| Formula | Space group | Case | Functional | Remark | Result |
|---|---|---|---|---|---|
| TaHfSe4 | P2/m | - | PBE+D3(BJ) | - | average spacing between neighboring layers 6.078 Å |
| IrTiSi2 | Pmc2_1 | (010) slab, 4.6 Å film | vdW-DF-cx | doubtful: it includes the strain energy of another functional's geometry | surface energy per unit area 1.95 J m-2 |
| Si2GeN4 | P1 | neutral Ge self-interstitial, 28-atom cell, from the pure elements | GGA-PBEsol | - | formation energy 4.28 eV |
| thortveitite-type Y2Si2O7 | - | (110) slab, 16.3 Å film | GGA-PBEsol | - | electron affinity χ 2.14 eV |